{"compound": "silicon dioxide", "system": "O recoil, α-quartz type, PKA coordinated by 2 Si, 180-atom supercell, 0 K, recoil direction [-0.78 1 -0.22 -0.16], 89° from the direction to a bonded neighbor, impact parameter 0.8 Å with the O atom 3.5 Å ahead", "method": "r2SCAN molecular dynamics", "remark": "this method missed its lab check in oxides; from the kinematics of one head-on collision with a free atom", "minimum hydrogen ion kinetic energy to reach the recoil threshold for any stable defect [eV]": 56.0, "minimum helium ion kinetic energy to reach the recoil threshold for any stable defect [eV]": 19.5, "minimum boron ion kinetic energy to reach the recoil threshold for any stable defect [eV]": 13.0, "minimum fluorine ion kinetic energy to reach the recoil threshold for any stable defect [eV]": 12.6, "minimum argon ion kinetic energy to reach the recoil threshold for any stable defect [eV]": 15.3, "minimum arsenic ion kinetic energy to reach the recoil threshold for any stable defect [eV]": 21.6}